Simulation summary

Q: What does r2SCAN meta-GGA give for Ho3Ag4Sn4 [Immm]?
A: The absorptive part ε2 of the interband dielectric function averaged from 800 to 2500 nm is 20.

Task: estimate the r2SCAN+rVV10 result for BaRuSb2 [Cmcm].
Answer: absorptive part ε2 of the interband dielectric function averaged from 800 to 2500 nm 23

Q: What does r2SCAN meta-GGA give for Pd2HfGe [Cmcm]?
A: The absorptive part ε2 of the interband dielectric function averaged from 800 to 2500 nm is 18.

Q: What does r2SCAN meta-GGA give for Ni6GaAl5 [Cmmm]?
A: The absorptive part ε2 of the interband dielectric function averaged from 800 to 2500 nm is 3.0.